Computed values

## dried amorphous SiO₂ surface with strained, exposed Si and a free OH density of 1.4 nm⁻², surface Si atom (bonded to 3 O, and to O of the adsorbate; 1.2 Å below the adsorbate-free surface's top heavy atom) beside reacted iPrOH (split into C3H7O (on Si) and H (on O)), surface coverage 0.69 nm⁻²
r2SCAN+rVV10 results
remark: one small patch, and a learned potential made the glass; the surface is metastable, as it has a lower form; other products may be lower
minimum Si–O bond length: 1.62 Å
length of the longest silicon–oxygen bond: 1.66 Å
d(Si–O_ads): 1.62 Å